## Rb2KAuSe2 [R3m]
r2SCAN+rVV10 results
density: 4.39 g/cm³
cohesive energy: 3.04 eV/atom

## Tc$_3$Nb [P6$_3$/mmc]
r²SCAN results
net magnetic moment: 0.0 μB per atom

## MgSiO$_4$H$_2$ [Pm]
r²SCAN results
volume: 7 Å³ per atom

## MnTl$_2$TeO$_6$ [P-31c]
r2SCAN+rVV10 results
volume: 16 Å³ per atom

## Pd$_3$GdTe$_6$ [R-3]
r2SCAN+rVV10 results
largest atomic moment: 7.07 μB
magnetisation: 0.00 T
size of the spin polarisation at Fermi level: 0.0 %
lead of parallel spins over the best other order: -4445 meV per magnetic atom

## NaBiSnS4 [P2/c]
r²SCAN results
formation energy: -0.7 eV per atom

## Sn$_4$Pt$_2$Ni$_3$ [P3m1]
r²SCAN results
density: 11.02 g/cm³
energy above competing phases: 39 meV/atom
cohesive energy: 4.61 eV/atom
states at Fermi level: 0.43 per eV per atom

## germanium ditelluride (GeTe$_2$) [Pna2$_1$]
HSEsol results
formation energy: 0.0 eV per atom

## VNiO$_4$ [C2/c]
r²SCAN results
net magnetic moment: 0.0 μB per atom

## NaLi2AlF6 [Pc], compare: mixture
DFT-LDA results
volume in LDA: 9.32 Å³ per atom
formation energy in LDA: -3.407 eV per atom

## ZnAu$_5$Cs$_3$ [P4/mmm], no spin
GGA-PBE results
formation energy: -0.2 eV per atom

## Th$_2$N$_2$Te [I4/mmm]
r2SCAN+rVV10 results
bulk modulus: 87 GPa

## NbFeCl$_6$ [C2]
r2SCAN+U results
calculated band gap: 0.6 eV

## Zn$_2$Ni$_2$Mn [R-3m]
r²SCAN results
density: 8.25 g/cm³
energy above competing phases: 28 meV/atom
cohesive energy: 3.32 eV/atom
states at Fermi level: 0.38 per eV per atom

## IrCsO$_4$ [Ima2]
r2SCAN+rVV10 results
volume: 19 Å³ per atom

## Be$_2$Gd$_2$O$_5$ [C2/c]
GGA-PBE results
volume: 11 Å³ per atom

## Cr2O3 [Pccn]
r2SCAN+U results
largest atomic moment: 2.35 μB
magnetisation: 0.00 T
lead of parallel spins over the best other order: -44 meV per magnetic atom
measured: Cr2O3 (corundum, R-3c): ordered moment = 2.8 μB (for Cr, neutron diffraction)

## TlCr3S5 [C2/m]
r²SCAN results
net magnetic moment: 0.0 μB per atom

## Al$_2$CuPN$_4$ [I-42m]
HSEsol results
volume: 10 Å³ per atom

## Pt$_2$CeB$_2$C [I4/mmm]
r²SCAN results
volume: 13 Å³ per atom

## LiSrLaF6 [P3]
r2SCAN+rVV10 results
net magnetic moment: 0.0 μB per atom

## HgCdAsBr [Pmma]
r2SCAN+rVV10 results
formation energy: -0.4 eV per atom

## GaNi$_4$Ge [Pmn2$_1$]
r²SCAN results
density: 9.13 g/cm³
energy above competing phases: -3 meV/atom
cohesive energy: 4.53 eV/atom
states at Fermi level: 0.35 per eV per atom

## Cs3AgPt2Te4 [Immm]
r²SCAN results
volume: 35 Å³ per atom